Formula & Space group & Functional & Result \\
\hline
Cd$_{4}$BeTe$_{5}$ & I$\bar{4}$, tetragonal & the study of doping limits (r²SCAN+rVV10, against HSE06's band edges) & n-type doping limit below the conduction-band bottom 0.20 eV; p-type doping limit above the valence-band top -0.37 eV; lower doping limit -0.37 eV \\
wurtz-kesterite Li$_{2}$ZnSnS$_{4}$ & - & the study of doping limits (r²SCAN+rVV10, against HSE06's band edges) & n-type doping limit below the conduction-band bottom 1.04 eV; p-type doping limit above the valence-band top 0.97 eV; higher doping limit 1.04 eV \\
Y$_{2}$O$_{2}$(TeO$_{3}$) & P2$_{1}$/c, monoclinic & the study of doping limits (r²SCAN, against HSE06's band edges) & n-type doping limit below the conduction-band bottom 1.62 eV; p-type doping limit above the valence-band top 2.31 eV \\
AgMgInSe$_{3}$ & Cm, monoclinic & the study of doping limits (r²SCAN+rVV10, against HSE06's band edges) & n-type doping limit below the conduction-band bottom 0.02 eV; p-type doping limit above the valence-band top 0.27 eV \\
In$_{5}$P$_{3}$Te$_{3}$ & Pmm2, orthorhombic & the study of doping limits (r²SCAN, against HSE06's band edges) & n-type doping limit below the conduction-band bottom -0.35 eV; p-type doping limit above the valence-band top -0.39 eV \\
La$_{2}$SnO$_{2}$S$_{3}$ & Pnma, orthorhombic & the study of doping limits (r²SCAN+rVV10, against HSE06's band edges) & n-type doping limit below the conduction-band bottom 0.239 eV; p-type doping limit above the valence-band top 0.78 eV \\
Ag$_{2}$GeS$_{3}$ & Cc, monoclinic & the study of doping limits (r²SCAN+rVV10, against HSE06's band edges) & n-type doping limit below the conduction-band bottom 0.49 eV \\
Sr$_{2}$BiVO$_{6}$ & Cmc2$_{1}$, orthorhombic & the study of doping limits (r²SCAN, against HSE06's band edges) & n-type doping limit below the conduction-band bottom 0.93 eV; p-type doping limit above the valence-band top 0.66 eV \\
CaPt3O6 & Cmmm & the study of doping limits (r²SCAN, against HSE06's band edges) & n-type doping limit below the conduction-band bottom -0.11 eV; p-type doping limit above the valence-band top -1.14 eV; lower doping limit -1.14 eV \\
Zn$_{2}$Sn$_{2}$SbAs$_{3}$ & C2, monoclinic & the study of doping limits (r²SCAN+rVV10, against HSE06's band edges) & n-type doping limit below the conduction-band bottom -0.17 eV; p-type doping limit above the valence-band top -0.35 eV; lower doping limit -0.35 eV \\
CdIn$_{4}$Sb$_{4}$Se & R3m, rhombohedral & the study of doping limits (r²SCAN+rVV10, against HSE06's band edges) & n-type doping limit below the conduction-band bottom -0.362 eV; p-type doping limit above the valence-band top -0.18 eV \\
Pb$_{3}$Te$_{2}$Se & P$\bar{3}$m1, trigonal & the study of doping limits (r²SCAN+rVV10, against HSE06's band edges) & n-type doping limit below the conduction-band bottom -0.03 eV \\
Ga$_{2}$SiSe & I$\bar{4}$2d, tetragonal & the study of doping limits (r²SCAN, against HSE06's band edges) & n-type doping limit below the conduction-band bottom 0.487 eV; p-type doping limit above the valence-band top 0.33 eV \\
Cu$_{2}$GeSeS$_{2}$ & Imm2, orthorhombic & the study of doping limits (r²SCAN+rVV10, against HSE06's band edges) & n-type doping limit below the conduction-band bottom -0.10 eV; p-type doping limit above the valence-band top -0.51 eV; higher doping limit -0.10 eV \\
In3Ga5O12 & Ia-3d & the study of doping limits (r²SCAN, against HSE06's band edges) & n-type doping limit below the conduction-band bottom -1.24 eV \\
ZnIn$_{2}$SnP$_{4}$ & I$\bar{4}$2m, tetragonal & the study of doping limits (r²SCAN, against HSE06's band edges) & n-type doping limit below the conduction-band bottom 0.19 eV; p-type doping limit above the valence-band top 0.38 eV \\
MnAlSi & I4mm, tetragonal & the study of doping limits (r²SCAN, against HSE06's band edges) & n-type doping limit below the conduction-band bottom 0.693 eV; p-type doping limit above the valence-band top 0.71 eV \\
Tl4P2O7 & P-3m1 & the study of doping limits (r²SCAN, against HSE06's band edges) & n-type doping limit below the conduction-band bottom 0.93 eV \\
Cd$_{4}$GeS$_{6}$ (cadmium thiogermanate) & Cc, monoclinic & the study of doping limits (r²SCAN, against HSE06's band edges) & n-type doping limit below the conduction-band bottom -0.09 eV; p-type doping limit above the valence-band top 0.82 eV \\
Bi$_{25}$GaO$_{39}$ & P1, triclinic & the study of doping limits (r²SCAN, against HSE06's band edges) & n-type doping limit below the conduction-band bottom 0.91 eV \\
PtSO4 & C2/c & the study of doping limits (r²SCAN, against HSE06's band edges) & n-type doping limit below the conduction-band bottom 1.82 eV; p-type doping limit above the valence-band top -0.73 eV; lower doping limit -0.73 eV \\
ZrSnS3 & Pnma & the study of doping limits (r²SCAN, against HSE06's band edges) & n-type doping limit below the conduction-band bottom -0.11 eV; p-type doping limit above the valence-band top 0.21 eV; lower doping limit -0.11 eV \\
chalcopyrite silver aluminium sulfide & - & the study of doping limits (r²SCAN, against HSE06's band edges) & n-type doping limit below the conduction-band bottom 1.14 eV; p-type doping limit above the valence-band top -0.04 eV \\
spinel Lu$_{2}$MgSe$_{4}$ & - & the study of doping limits (r²SCAN, against HSE06's band edges) & n-type doping limit below the conduction-band bottom -0.73 eV; p-type doping limit above the valence-band top 0.02 eV; lower doping limit -0.73 eV \\